{"compound": "parallel bilayer of MoSe2 on WSe2 midway between AbA BcB and AbA CaC stacking", "system": "sites bottom → top, anions uppercase, strained to one lattice, vertical D-field applied and quoted as D/ε_0, + = up, ions fixed", "method": "r²SCAN+rVV10", "remark": "not checked against measurements", "energy relative to AbA BcB stacking under an applied field of -2 V/nm [meV per unit cell]": 15.77, "energy relative to AbA BcB stacking under an applied field of -1 V/nm [meV per unit cell]": 15.51, "energy relative to AbA BcB stacking under an applied field of -0.4 V/nm [meV per unit cell]": 15.35, "energy relative to AbA BcB stacking under an applied field of 0 V/nm [meV per unit cell]": 15.25, "energy relative to AbA BcB stacking under an applied field of 0.4 V/nm [meV per unit cell]": 15.14, "energy relative to AbA BcB stacking under an applied field of 1 V/nm [meV per unit cell]": 14.97}